Within HSE06 ΔSCF, a Si atom (bonded to 4 O at 1.61 to 1.63 Å; 1.1 Å into the amorphous SiO2 from the interface) in a stack of SiO2 on Si(001) under 1.5% biaxial tension (remark: atoms' shifts narrowly missed their lab check; one small model of the interface; the frozen core made Si's shifts 12% too large in test molecules; includes this model's interface dipole) is found to have a core-level Si 2p binding-energy shift (relative to the mean line inside the Si) of 3.76 eV.